Calculations on a (0001)-oriented surface of V₃N₂ (R3̄c, No. 167) (9.4 Å thick layer) with HSE06 yield a D(E) averaged from about 0.2 eV below to about 0.2 eV above EF of 0.446 states/eV per atom.
With r2SCAN+SOC, we obtain for Ir₂Cu₃Al₃ (P3m1, No. 156) a D(E) averaged from about 0.2 eV below to about 0.2 eV above EF of 0.313 states/eV per atom.
With HSEsol, we obtain for a slab model of the (101̄0) surface of Ti₂Rh₃Cu (~7 Å thick ({211} of the parent cubic lattice), outermost Cu replaced by Au) a D(E) averaged from about 0.2 eV below to about 0.2 eV above EF of 0.544 states/eV per atom.
Calculations on a (100)-oriented surface of SrRh₂Ga₂ (P4/nmm, No. 129) (6.5 Å thick layer) with HLE17 yield a D(E) averaged from about 0.2 eV below to about 0.2 eV above EF of 0.488 states/eV per atom.
Calculations on a (112̄0)-oriented surface of IrRh₂Pt (R3̄m, No. 166) (12.2 Å thick layer) with mBEEF yield a D(E) averaged from about 0.2 eV below to about 0.2 eV above EF of 1.394 states/eV per atom.
Calculations on the (010) surface of BaZnIn (C2/m) (10.0 Å film) with r2SCAN yield a D(E) averaged from about 0.2 eV below to about 0.2 eV above EF of 0.626 states/eV per atom.
With HSE06, we obtain for a (101̄0)-oriented surface of Ag₅Cu₄ (P3̄m1, No. 164) (9.6 Å thick layer) a D(E) averaged from about 0.2 eV below to about 0.2 eV above EF of 0.246 states/eV per atom.
Calculations on the (100) surface of GdCu2Ge2 (I4/mmm) (8.1 Å film) with r2SCAN yield a D(E) averaged from about 0.2 eV below to about 0.2 eV above EF of 0.435 states/eV per atom, a spin polarization ratio near the Fermi energy of 29.55 % and a largest on-site spin moment of 6.960 μB.